1. elemental ruthenium in #194, Ru-site Mg at the energy barrier top for 1/3[11̄00] shear on (0001): PBEsol on r²SCAN geometries (remark: not checked against measurements; the reference site may not be converged) segregation energy at the site closest to the fault plane (negative = bound) -0.702 eV
2. carborundum in #216, interstitial H atom at an intrinsic stacking fault (ISF) on (111), charge +1: HSE06 on r²SCAN geometries (VASP) (remark: not checked against measurements; uncertain by about 0.01 eV from the potential step across the fault) minimum segregation energy over sites in the planar fault, for the side of the polar fault on which the defect has the lower energy, negative if bound to the fault 0.032 eV, dopant segregation energy at the most favorable site near the fault, taken from the side of the polar fault with the lower dopant energy, negative values meaning segregation is favored -0.018 eV